{"formula": "InGaZnO₄ in a low-density amorphous state at 5.53 g/cm³", "case": "O atom (bonded to 1 In, 1 Ga and 1 Zn at 1.85 to 2.06 Å), defect-free, quenched sample 4", "xc": "r2SCAN", "remark": "such values missed their lab check; a learned potential made the glass", "quadrupole coupling C_Q of ¹⁷O [MHz]": 4.86, "field-gradient asymmetry η": 0.48}